* TaO2 in Pbca, No. 61: r2SCAN L* 67, CIELAB a* 1, colour coordinate b* 14, C* value in CIELAB color space 14
* La4Pd3Si in Pmm2, No. 25: r2SCAN theoretical band-gap energy 0.0 eV
* Sc4Hf3NbN8 in R-3m, No. 166: r2SCAN ΔEf -2.0 eV atom⁻¹
* Cs3RbHg2Sn2 in Pm: r2SCAN convex hull distance ΔE_hull 1 meV/atom, cohesive energy Ec 1.62 eV atom⁻¹, crystal density 5.12 g/cm^3, spin-orbit-corrected formation energy per atom -0.362 eV atom⁻¹